Simulation summary

formula & symmetry & method & remark & mixing enthalpy with respect to I4/mcm SrTiO$_{3}$ and I4/mcm BaTiO$_{3}$ [meV per atom] \\
\hline
ordered Ba$_{0.5}$Sr$_{0.5}$TiO$_{3}$ & Fm-3m & DFT-PBEsol & doubtful: the cell and its end members may not have kept one structure & 6.826 \\